DFT results

Compound & Space group & Method & Formation energy per atom [eV per atom] \\
\hline
HfNi$_4$Hg & F-43m & RPA@r2SCAN & -0.3 \\